r2SCAN meta-GGA predicts that BaMg₂Zn₂Ge₂ (No. 166) has a nearest-neighbour Mg–Zn distance of 2.68 Å, a nearest-neighbour Zn–Ge distance of 2.70 Å and a nearest-neighbour Ba–Ge distance of 3.42 Å.
r2SCAN + SOC gives Ni₁₅GaAl₄ (No. 123) a magnetic anisotropy constant K of 0.0002 MJ/m³, an E_MAE of 0.00 meV per magnetic atom and a spin magnetisation of 0.24 T.
HSE06 hybrid DFT gives Mg₁₄FeAlO₁₆ (No. 47) a magnitude of the largest Fe magnetic moment within atomic spheres of 2.62 μ_B.
r2SCAN+U predicts that CuFe(PO₄)₂ (No. 11) has a hole effective mass along [010] of 2.7 m0.
r2SCAN meta-GGA gives K₆Au₂HgO (No. 12) an unscreened intraband plasma energy of 1.91 eV, a minimum unscreened plasma energy over polarizations of 1.56 eV, an opaque-surface solar absorptance α_sol of 70 %, a VLT (10 nm film) of 64 %, a hyperbolic spectral bandwidth Δ(ħω) of 0.53 eV and a mean ε2 over 800–2500 nm (interband only, no Drude term) of 8.4.
r2SCAN meta-GGA predicts that Na(ClO2)F2 (Cmcm) has a nearest-neighbour Cl–O distance of 1.43 Å, a nearest-neighbour Cl–F distance of 1.99 Å and a nearest-neighbour Na–F distance of 2.26 Å.
r2SCAN meta-GGA gives CaNi2Sn (R-3m) a density of states at the Fermi level of 0.57 per eV per atom.
r2SCAN + SOC predicts that Pb₂LaSbO₆ (No. 148) has a SOC-induced valence-band spin splitting of 0.00 meV, a valence-band spin-splitting constant of 0.00 eV Å, a spin splitting of the conduction band of 0.00 meV and a linear spin-splitting coefficient of the conduction band of 0.00 eV Å.
r2SCAN meta-GGA gives ScMgZn₁₁ (No. 12) a main component Vzz of the EFG tensor at Sc of 1.05 ×10²¹ V/m², an electric field gradient asymmetry η at the scandium nucleus of 0.57, a Sc NQCC (absolute value) of 5.58 MHz, a highest-frequency Sc NQR line of 1.15 MHz, a main component Vzz of the EFG tensor at Mg of 0.78 ×10²¹ V/m² and an electric field gradient asymmetry η at the magnesium nucleus of 0.62.
r2SCAN meta-GGA gives MgAg₄Zn₃ (No. 25) a hyperbolic spectral bandwidth Δ(ħω) of 0.00 eV and a mean ε2 over 800–2500 nm (interband only, no Drude term) of 21.
r2SCAN+rVV10 gives BaCuSb₂ (No. 129) an imaginary part of the interband dielectric function at 3 eV of 11 and an imaginary part of the interband dielectric function at 5 eV of 6.4.
r2SCAN+rVV10 gives Cr₄VTe₈ (No. 164) a DOS at EF with SOC of 0.32 per eV per atom.
r2SCAN+rVV10 gives C₁₂H₁₀Cl₂N₂O₄Pd (No. 2) a bulk modulus B of 19 GPa.
r2SCAN meta-GGA predicts that La₇Ir₂Te₂ (No. 44) has a mean net atomic charge of La from Bader analysis of 1.08 e, a mean net atomic charge of Ir from Bader analysis of -2.37 e and a mean net atomic charge of Te from Bader analysis of -1.42 e.
r2SCAN+rVV10 predicts that C₁₁H₁₁ClN₂O₂S (No. 2) has a rigidity modulus of 5.0 GPa, an elastic modulus (E) of 13.2 GPa, a Poisson's ratio of 0.32, a ρ_calc of 1.58 g/cc, a bulk modulus B of 11.2 GPa and an AU of 4.6.
r2SCAN meta-GGA gives LaCo₂SiP (No. 107) a main component Vzz of the EFG tensor at La of -4.78 ×10²¹ V/m², an electric field gradient asymmetry η at the lanthanum nucleus of 0.00, a La NQCC (absolute value) of 23.8 MHz, a highest-frequency La NQR line of 5.10 MHz, a main component Vzz of the EFG tensor at Co of -2.78 ×10²¹ V/m² and an electric field gradient asymmetry η at the cobalt nucleus of 0.11.